Simulation summary

| Crystal | Functional | Remark | Standard deviation over sites beside voids of the effective correlation energy U [eV] |
|---|---|---|---|
| an interstitial O2 molecule in amorphous In-Ga-Zn oxide (In:Ga:Zn = 1:3:2) | DFT-HSE06 | a learned potential made the glass; not checked against measurements, and a related check on crystals missed | 0.42 |
| (O2)_i in amorphous In–Ga–Zn–O (In:Ga:Zn = 1:1:4) | HSE06 (relaxed in HSE06) | a learned potential made the glass; not checked against measurements, and a related check on crystals missed | 0.29 |
| O2 as a molecular interstitial in an amorphous InGaZnO4 model obtained by cooling at 3 K ps⁻¹ | DFT-HSE06 | a learned potential made the glass; not checked against measurements, and a related check on crystals missed | 0.25 |
| molecule of O2 occupying an interstice in an amorphous oxide of In and Zn in the atomic ratio 1:2 | DFT-HSE06 | a learned potential made the glass; not checked against measurements, and a related check on crystals missed | 0.45 |